Simulation summary

Ruddlesden–Popper Sr₃Ti₂O₇ (I4/mmm), under biaxial strain of -0.75% in the (100) plane by DFT (PBEsol) → energy difference ΔE with respect to the unstrained lattice 1.637 meV/atom, average in-plane normal stress (+ tensile, − compressive) -2.514 GPa
Co₅Ni₃ (Cmmm), uniaxially strained by +2.25% along [100], zero transverse strain by PET-OMat-S (machine-learned potential) → energy difference ΔE with respect to the unstrained lattice 4.181 meV/atom, applied uniaxial stress (σ > 0 for tension) 5.474 GPa
Nb₅Ir₄Pd (P4/mmm), +2% [001] uniaxial strain by MACE-MPA-0 (machine-learned potential) → energy difference ΔE with respect to the unstrained lattice 6.014 meV/atom, applied uniaxial stress (σ > 0 for tension) 5.864 GPa
Sr₃Ca₅Ni₂S₁₂ (R32), -2.4% biaxial strain parallel to (112̄0), zero out-of-plane strain by PET-OMAD-S (machine-learned potential) → energy difference ΔE with respect to the unstrained lattice 10.29 meV/atom, average in-plane normal stress (+ tensile, − compressive) -3.489 GPa
SrCaPb (Pnma), +1.2% shear strain between [010] and [001] by PET-OMat-S (machine-learned potential) → energy difference ΔE with respect to the unstrained lattice 0.338 meV/atom, shear stress component 0.247 GPa
KBa₂O₆I (R3̄), uniaxially strained by +1.6% along [112̄0], zero transverse strain by DFT (PBEsol) → energy difference ΔE with respect to the unstrained lattice 1.044 meV/atom, applied uniaxial stress (σ > 0 for tension) 1.618 GPa
SrSc2S3O (Cmc21), +2.25% biaxial strain in the (001) plane by PET-OMat-S+D3(BJ) (machine-learned potential) → energy difference ΔE with respect to the unstrained lattice 7.451 meV/atom, average in-plane normal stress (+ tensile, − compressive) 2.698 GPa
In₃B₂SbAs₄ (Imm2), -3.6% [100] uniaxial strain by PET-OMAD-S (machine-learned potential) → energy difference ΔE with respect to the unstrained lattice 6.699 meV/atom, applied uniaxial stress (σ > 0 for tension) -2.512 GPa
PbTe (P63/mmc), +2% uniaxial strain along [0001] by SCAN → energy difference ΔE with respect to the unstrained lattice 2.076 meV/atom, applied uniaxial stress (σ > 0 for tension) 1.023 GPa
stannite Cu₂ZnGeS₄ (I4̄2m), shear strain of +3% between the [001] and [100] directions by PBEsol+D3(BJ) → energy difference ΔE with respect to the unstrained lattice 2.465 meV/atom, shear stress component 1.480 GPa
Ba₂MgAgAl₄ (C2/m), +0.8% [010] uniaxial strain by PET-OMat-S (machine-learned potential) → energy difference ΔE with respect to the unstrained lattice 0.272 meV/atom, applied uniaxial stress (σ > 0 for tension) 0.390 GPa
In₃Al₃P₄As₂ (P3m1), +3% biaxial strain parallel to (0001), zero out-of-plane strain by GFN1-xTB (tight binding) → energy difference ΔE with respect to the unstrained lattice 18.50 meV/atom, average in-plane normal stress (+ tensile, − compressive) 3.925 GPa
β-HgS (F-43m), -3.6% uniaxial strain along [111], other dimensions held by DFT-LDA → energy difference ΔE with respect to the unstrained lattice 9.868 meV/atom, applied uniaxial stress (σ > 0 for tension) -3.508 GPa
Lu₃ScSb₄ (Pm3̄m), uniaxially strained by +3% along [111], zero transverse strain by rMS-RPBEl (remark: doubtful) → energy difference ΔE with respect to the unstrained lattice 7.527 meV/atom
IrCo6Ni5 (Cmmm), +1.5% uniaxial strain along [001] by PET-OMat-S (machine-learned potential) → energy difference ΔE with respect to the unstrained lattice 1.424 meV/atom, applied uniaxial stress (σ > 0 for tension) 2.714 GPa
HfSn₄S₈Se₂ (C2/m), under biaxial strain of +3% in the (001) plane by rev-vdW-DF2 → energy difference ΔE with respect to the unstrained lattice 8.847 meV/atom, average in-plane normal stress (+ tensile, − compressive) 1.899 GPa